crystal & space group & case & theory & remark & result \\
\hline
ZrRu2Si2 & I4/mmm & neutral Ru vacancy, 25-atom cell, from the pure elements & r2SCAN+D3(BJ)-ATM & doubtful: it includes the strain energy of another functional's geometry & formation energy E_f 2.3 eV \\
HfTiSnS6 & Cm, monoclinic & ultrathin sheet, number of layers: 1 & HISS & - & effective mass of electrons 0.49 m_e \\